Simulation summary

Calculations on neutral antisite selenium on the gold sublattice (2-fold site) in ScAuOSe (P2$_{1}$) (32 atoms per supercell, pure elements as reference) with DFT (PBEsol) (remark: doubtful: a reported test of magnetic order or of stability may not show what is said of it) yield an E$_{f}$ of 0.45 eV.
With r²SCAN+rVV10, we obtain for a neutral nickel vacancy defect in Mg$_{2}$Rh$_{5}$NiB$_{2}$ (P4/mbm) (40 atoms per supercell, pure elements as reference) an E$_{f}$ of 1.32 eV.
With DFT (r2SCAN), we obtain for a neutral H interstitial in AlGa (R-3m) (under -1.5% of biaxial strain in the (0001) plane ({111} on the underlying cubic axes), 32-atom cell, Al-rich) (remark: doubtful) an E$_{f}$ of 0.91 eV.
Calculations on a neutral cobalt vacancy defect (site 1 of 4) in NbMoCo$_{8}$Al$_{2}$ (P3m1) (36 atoms per supercell, pure elements as reference) with DFT (PBEsol) (remark: doubtful) yield an E$_{f}$ of 1.45 eV.
With DFT (r2SCAN), we obtain for neutral antisite iron on the titanium sublattice (site 3 of 3) in Ti$_{5}$FeN$_{6}$ (C2/m) (36 atoms per supercell, pure elements as reference) (remark: not the ground state) an E$_{f}$ of 3.87 eV.
Calculations on a neutral gold vacancy defect (site 2 of 3) in Au$_{5}$Ag (P4/mmm) (24-atom host supercell, Ag-rich regime) with PET-OMat-S (machine-learned potential) yield an E$_{f}$ of 0.24 eV.
Calculations on neutral antisite gallium on the yttrium sublattice in YGa$_{3}$ (Pm$\bar{3}$m) (32-atom host supercell, Y-rich regime) with DFT (PBEsol) yield an E$_{f}$ of 3.96 eV.
With DFT (PBEsol), we obtain for neutral antisite sodium on the tantalum sublattice in NaBaTa$_{2}$O$_{6}$ (Cmmm) (30 atoms per supercell, pure elements as reference) an E$_{f}$ of 4.58 eV.
With MS2, we obtain for a neutral silver vacancy defect in Ba$_{2}$Mg$_{3}$Ag (R$\bar{3}$m) (24 atoms per supercell, pure elements as reference) (remark: doubtful: it includes the strain energy of another functional's geometry) an E$_{f}$ of 0.75 eV.
With MACE-MPA-0 (machine-learned potential), we obtain for a neutral Sc vacancy in Sc2GeTe (R-3m) (28-atom cell, from the pure elements) an E$_{f}$ of 3.31 eV.
With hybrid DFT (HSE06), we obtain for a neutral cobalt vacancy defect in WCoNi$_{2}$ (I$\bar{4}$m2) (32 atoms per supercell, pure elements as reference) (remark: doubtful: it includes the strain energy of another functional's geometry) an E$_{f}$ of 1.42 eV.
Calculations on neutral antisite cadmium on the thallium sublattice in TlCdSb (Pnma) (24 atoms per supercell, pure elements as reference) with OFR2 (remark: doubtful: it includes the strain energy of another functional's geometry) yield an E$_{f}$ of 0.67 eV.
With SevenNet-l3i5 (machine-learned potential), we obtain for neutral antisite molybdenum on the tellurium sublattice in ordered MoS$_{1.5}$Te$_{0.5}$ (Pmc2$_{1}$) (24 atoms per supercell, pure elements as reference) (remark: doubtful: it includes the strain energy of another functional's geometry) an E$_{f}$ of 3.22 eV.
With vdW-DF2, we obtain for a neutral Au-on-Bi antisite in YAuBi2 (P4/mmm) (32-atom cell, from the pure elements) (remark: doubtful: it includes the strain energy of another functional's geometry) an E$_{f}$ of -0.91 eV.
Calculations on a neutral H interstitial in Al8P6AsSb (Amm2) (32-atom cell, from the pure elements) with DFT (r2SCAN) yield an E$_{f}$ of 2.13 eV.
With DFT (LDA), we obtain for a neutral sulfur vacancy defect (3-fold site) in CdHg$_{2}$S$_{3}$ (C2) (24 atoms per supercell, pure elements as reference) (remark: doubtful: it includes the strain energy of another functional's geometry) an E$_{f}$ of 1.73 eV.
With hybrid DFT (HSE06), we obtain for a neutral gallium vacancy defect (site 3 of 6) in Ga$_{2}$NAs (Pm) (24 atoms per supercell, pure elements as reference) (remark: doubtful: it includes the strain energy of another functional's geometry) an E$_{f}$ of 2.27 eV.
With PET-MAD-S 1.6 (machine-learned potential), we obtain for neutral Mg_Au in MgAuCu2 (P4/mmm, no. 123) (32-atom cell, from the pure elements) an E$_{f}$ of 0.91 eV.
Calculations on a neutral selenium vacancy defect (site 1 of 5) in ordered Sn$_{0.125}$Ge$_{0.875}$Se$_{0.875}$Te$_{0.125}$ (Pmm2) (32 atoms per supercell, pure elements as reference) with PET-OMAD-S (machine-learned potential) (remark: doubtful: the cell's symmetry or starting geometry may have kept it from a lower structure) yield an E$_{f}$ of 2.43 eV.
With hybrid DFT (HSE06), we obtain for a neutral yttrium vacancy defect in Y$_{2}$PtNi$_{3}$Si$_{4}$ (P$\bar{4}$m2) (30 atoms per supercell, pure elements as reference) (remark: doubtful: it includes the strain energy of another functional's geometry) an E$_{f}$ of 5.08 eV.
Calculations on a neutral boron vacancy defect in HZn$_{2}$BO$_{4}$ (P2$_{1}$) (32 atoms per supercell, pure elements as reference) with SOGGA (remark: doubtful: it includes the strain energy of another functional's geometry) yield an E$_{f}$ of 9.76 eV.
With DFT (r2SCAN), we obtain for a neutral silver vacancy defect (site 1 of 2) in Au$_{12}$Ag$_{3}$Zn (P4/mmm) (32 atoms per supercell, pure elements as reference) an E$_{f}$ of 0.64 eV.
Calculations on a neutral Ca vacancy (9-fold site) in Ca5Si2Bi (Fmmm) (32-atom cell, from the pure elements) with DFT (LDA) (remark: doubtful: it includes the strain energy of another functional's geometry) yield an E$_{f}$ of 1.98 eV.
Calculations on a neutral Ti vacancy (site 3 of 3) in Ti3GaC (Cmmm) (30-atom cell, from the pure elements) with DFT (PBEsol) yield an E$_{f}$ of 3.14 eV.
Calculations on a neutral oxygen self-interstitial in Mg$_{3}$CdZn$_{3}$O$_{7}$ (Cm) (28 atoms per supercell, pure elements as reference) with DFT (LDA) (remark: doubtful: it includes the strain energy of another functional's geometry) yield an E$_{f}$ of 0.65 eV.
With r²SCAN+D3(BJ)-ATM, we obtain for a neutral barium vacancy defect in Ba$_{2}$Pt$_{6}$GaGe (R$\bar{3}$m) (30 atoms per supercell, pure elements as reference) an E$_{f}$ of 4.42 eV.
Calculations on a neutral phosphorus vacancy defect (site 3 of 3) in In$_{6}$P$_{5}$As (Pmm2) (24 atoms per supercell, pure elements as reference) with LAK (remark: doubtful: it includes the strain energy of another functional's geometry) yield an E$_{f}$ of 2.73 eV.
Calculations on neutral antisite aluminum on the zinc sublattice in ordered ZnIn$_{0.5}$Al$_{1.5}$O$_{4}$ (R$\bar{3}$m) (28 atoms per supercell, pure elements as reference) with DFT (LDA) (remark: doubtful: it includes the strain energy of another functional's geometry) yield an E$_{f}$ of -0.97 eV.
Calculations on a neutral ruthenium vacancy defect (next to 6 Ru, 1 Sc and 7 Sn) in ScRu$_{3}$Sn$_{2}$ (P$\bar{3}$m1) (36 atoms per supercell, pure elements as reference) with r²SCAN-L (remark: doubtful: it includes the strain energy of another functional's geometry) yield an E$_{f}$ of 0.75 eV.
Calculations on a neutral bismuth vacancy defect in CsNa$_{2}$Bi (P$\bar{3}$m1) (32 atoms per supercell, pure elements as reference) with r²SCAN+SOC (remark: doubtful: it includes the strain energy of another functional's geometry) yield an E$_{f}$ of 3.01 eV.
With hybrid DFT (HSE06), we obtain for a neutral Li interstitial in InGa3P2As2 (Amm2) (32-atom cell, from the pure elements) (remark: doubtful: it includes the strain energy of another functional's geometry) an E$_{f}$ of 0.57 eV.
With DFT (r2SCAN), we obtain for a neutral Zn vacancy (site 4 of 5) in Mg3Zn5S5Te3 (P3m1) (48-atom cell, from the pure elements) an E$_{f}$ of 3.26 eV.